DFT results

According to r²SCAN, cubic Ga12WTb4 [Im-3m] has a K_0 of 89 GPa.
At the a hydrogen-like model (on r²SCAN+rVV10's band mass) level, interstitial H in In4Se3 [Pnnm] (remark: a hydrogen-like estimate) shows a deepest defect level measured from the nearest band edge of 0.00 eV and a donor ionization energy of 0.00 eV.